PET-OMat-S (machine-learned potential) predicts that InRbAsH [P3m1] has an incompressibility of 26 GPa. G0W0+BSE predicts that bismuth fluoride (BiF3) [Cmcm] has a lowest direct exciton binding energy of 0.715 eV, a lowest bright exciton energy of 7.171 eV and a refractive index at 589 nm including excitonic effects of 1.892. In experiments on BiF3 (phase not stated), the refractive index is 1.74 (at 589 nm).